| Compound | Case | Theory | Remark | Result |
|---|---|---|---|---|
| β-Si3N4(0001) with F and NH coverages of 6.0 and 6.0 nm⁻² | etch step (*N)2(*NH)SiF + HF(g) + HF(g) → (*N)(*NH)SiF2 + *NH + HF(g) (HF breaking the Si-N back bond (to *N), with a second HF as the proton's relay), cell area 1.50 nm² | HSE06-D3(BJ)//r2SCAN+rVV10 | one edge is a state of the slab's back; the product has a lower form | calculated gap between the highest occupied and lowest unoccupied levels of the thin slab, surface states included, after the step and loss of any gaseous product 5.01 eV; slab HOMO energy vs. vacuum after reaction, with any gas-phase product removed -6.92 eV; lowest unoccupied energy level of the slab relative to vacuum after the reaction step and removal of any gaseous product -1.91 eV |
| Ge(111), with one H on each top Ge atom | etch step (*Ge)3GeH + CF3(g) → (*Ge)3Ge• + CHF3(g) (CF3• taking H), 1.25 nm² cell | HSE06-D3(BJ)//r2SCAN+rVV10 | its k-points omit Γ, so the gap may be too wide | calculated initial thin-slab band gap including surface states 1.82 eV; highest occupied level of the slab relative to the vacuum level before reaction -4.87 eV; pre-reaction lowest unoccupied energy level of the slab with respect to vacuum -3.05 eV; calculated gap between the highest occupied and lowest unoccupied levels of the thin slab, surface states included, after the step and loss of any gaseous product 0.90 eV; slab HOMO energy vs. vacuum after reaction, with any gas-phase product removed -4.87 eV; lowest unoccupied energy level of the slab relative to vacuum after the reaction step and removal of any gaseous product -3.97 eV |
| OH-covered a-SiO2 with 4.1 OH sites per nm² | reaction O-H* + O-Nb(OEt)4* → (O)2Nb(OEt)3* + EtOH (later ligand exchange; following O-H* + Nb(OEt)5 → O-Nb(OEt)4* + EtOH; the grafted Nb is bonded to one O and one OH of the surface), cell area 1.45 nm² | HSE06-D3(BJ)//r2SCAN+rVV10 | one patch of a glass that a learned potential made | calculated band gap of the thin slab before the reaction step (surface states included) 5.45 eV; highest occupied level of the slab relative to the vacuum level before the reaction -7.41 eV; lowest unoccupied energy level of the starting slab with respect to vacuum -1.96 eV; calculated HOMO–LUMO gap of the thin slab at the TS (including surface states) 5.34 eV; calculated electronic gap of the thin slab model with its surface states following the reaction and release of any volatile product 5.63 eV; energy of the slab's highest occupied state with respect to vacuum after reaction and desorption of any gaseous byproduct -7.64 eV |
| Si(100)(2×1) with two Cl atoms per dimer (one on each Si) | etch step (*Si)2(*SiCl)SiCl + Cl(g) → Si-Cl-Si, with the radical bridging the two atoms whose bond has parted (Cl• breaking the Si-Si dimer bond; doped with As; As in place of a subsurface Si, two bonds from the site), cell area 1.18 nm² | HSE06-D3(BJ)//r2SCAN+rVV10 | a state is metallic, and so sensitive to the k-mesh; its electronic state is in doubt; its k-points omit Γ, so the gap may be too wide | calculated initial thin-slab band gap including surface states 0.00 eV |